Computed values

| Crystal | Case | Functional | Remark | Electron-impact total ionization cross section (TICS) at 8 eV [Å²] | Electron-impact total ionization cross section (TICS) at 10 eV [Å²] | Electron-impact total ionization cross section (TICS) at 12 eV [Å²] | Electron-impact total ionization cross section (TICS) at 15 eV [Å²] | Electron-impact total ionization cross section (TICS) at 20 eV [Å²] | Electron-impact total ionization cross section (TICS) at 30 eV [Å²] |
|---|---|---|---|---|---|---|---|---|---|
| gaseous VO(NH2) | name: amidooxovanadium | binary-encounter-Bethe (BEB) theory on G0W0 levels//ωB97X-D3(BJ) | not checked against measurements | 0.00104 | 0.236 | 0.747 | 1.93 | 3.80 | 6.24 |
| gaseous Ti(NH3) | name: amminetitanium | binary-encounter-Bethe (BEB) theory on G0W0 levels//ωB97X-D3(BJ) | not checked against measurements | 2.54 | 4.14 | 5.31 | 6.57 | 8.01 | 9.53 |
| gaseous Y(OMe) | name: methoxoyttrium | binary-encounter-Bethe (BEB) theory on G0W0 levels//ωB97X-D3(BJ) | not checked against measurements | 1.88 | 3.32 | 4.53 | 5.99 | 8.01 | 10.1 |
| gaseous Zn(nBu) | name: butylzinc | binary-encounter-Bethe (BEB) theory on G0W0 levels//ωB97X-D3(BJ) | not checked against measurements | 0.185 | 0.582 | 1.18 | 2.92 | 6.17 | 10.8 |